vapor-phase ligand metathesis of MoO2F2 with Zn(C2H5)2 giving MoO2(C2H5)F and Zn(C2H5)F by ωB97M-V//ωB97X-D3(BJ) (remark: not checked against measurements) -> ΔH_rxn at 298 K -2.2 kJ mol⁻¹, ΔG of reaction at 100 °C and 1 bar -5.1 kJ mol⁻¹, ΔG of reaction at 200 °C and 1 bar -6.1 kJ mol⁻¹, ΔG of reaction at 300 °C and 1 bar -7.1 kJ mol⁻¹, ΔG of reaction at 400 °C and 1 bar -8.1 kJ mol⁻¹
gas-phase reaction SiF2(CH3)2 → SiF2CH2 + CH4 by ωB97M(2)//PBE0-D3(BJ) (remark: not checked against measurements) -> enthalpy of reaction at 298 K 284.0 kJ mol⁻¹
gas-phase reaction Al(dmap)Cl2 → Al(CH3N(CH2)CH3)Cl2 + CH3CHO, dmap: 1-dimethylamino-2-propoxide by r²SCAN-D4//PBE0-D3(BJ) (remark: not checked against measurements) -> enthalpy of reaction at 298 K 270.4 kJ mol⁻¹
gas-phase reaction InH2(NHMe) → InH3 + HN=CH2 by r²SCAN-D4//PBE0-D3(BJ) (remark: not checked against measurements) -> enthalpy of reaction at 298 K 133.4 kJ mol⁻¹
gas-phase reaction ReO3(OtBu) → ReO3(OH) + Me2C=CH2 by CCSD(T)//PBE0-D3(BJ) (remark: not checked against measurements) -> enthalpy of reaction at 298 K 89.4 kJ mol⁻¹
gas-phase reaction Ta((CH3)3CN)(N(CH3)2)3 → Ta((CH3)3CN)(N(CH3)2)2 + N(CH3)2 by ωB97M(2)//PBE0-D3(BJ) (remark: not checked against measurements) -> enthalpy of reaction at 298 K 390.6 kJ mol⁻¹
gas-phase reaction Al(CH3CH(CH2)CH3)Cl2 → Al(CH3CHCH2)Cl2 + CH3 by ωB97M-V//PBE0-D3(BJ) (remark: not checked against measurements) -> enthalpy of reaction at 298 K 332.5 kJ mol⁻¹
gas-phase reaction Al(EtCp)Cl2 → Al(cyclo[C(CH2)CHCHCHCH])Cl2 + CH3 by ωB97M-V//PBE0-D3(BJ) (remark: not checked against measurements) -> enthalpy of reaction at 298 K 340.2 kJ mol⁻¹
gas-phase reaction PH2(tBu) → P(tBu) + H2 by ωB97M-V//PBE0-D3(BJ) (remark: not checked against measurements) -> enthalpy of reaction at 298 K 236.5 kJ mol⁻¹, Gibbs free energy of reaction at 298 K and 1 bar 201 kJ mol⁻¹, Gibbs free energy of reaction at 500 K and 1 bar 175 kJ mol⁻¹, Gibbs free energy of reaction at 700 K and 1 bar 150 kJ mol⁻¹
vapor-phase ligand metathesis of NiCl2 with BH3 giving NiHCl and BH2Cl by CCSD(T)//ωB97X-D3(BJ) (remark: not checked against measurements; a large T1 diagnostic) -> ΔH_rxn at 298 K 50.6 kJ mol⁻¹
gas-phase reaction [CH3][N]1[SiH]2[N]([CH3])[C]12[CH3] → [CH3][N]1[Si]2[N]([CH3])[C]12[CH3] + H by r²SCAN-D4//PBE0-D3(BJ) (remark: not checked against measurements) -> enthalpy of reaction at 298 K 288.8 kJ mol⁻¹
gas-phase reaction Ti(CH3)2Cp2 → Ti(CH3)Cp2 + CH3 by ωB97M(2)//PBE0-D3(BJ) -> enthalpy of reaction at 298 K 190.0 kJ mol⁻¹
the gas-phase abstraction AlH(CH3)2 + OH → Al(CH3)2 + H2O by PBE0-D3(BJ)//ωB97X-D3(BJ) -> ΔH_rxn at 298 K -141.8 kJ mol⁻¹
protonolysis reaction MoOF4(g) + N2H4(g) → MoO(NH2NH)F3(g) + HF(g) by r²SCAN-D4//ωB97X-D3(BJ) (remark: the same calculation in ωB97M-V missed its lab check on transition metals' reaction enthalpies) -> ΔH_rxn at 298 K -3.7 kJ mol⁻¹
gas-phase reaction Ge(OEt)4 + NH3 → Ge(NH2)(OEt)3 + EtOH by ωB97M(2)//PBE0-D3(BJ) (remark: not checked against measurements) -> enthalpy of reaction at 298 K 29.1 kJ mol⁻¹
gas-phase reaction SiHCl3 → SiHCl2 + Cl by optB88-vdW//PBE0-D3(BJ) (remark: not checked against measurements) -> enthalpy of reaction at 298 K 438.4 kJ mol⁻¹